First-principles data

C4H10N4O6 [#14] | r²SCAN+rVV10 | nearest neighbours (H–N): 1.01 Å | nearest neighbours (H–O): 1.06 Å | nearest neighbours (C–O): 1.22 Å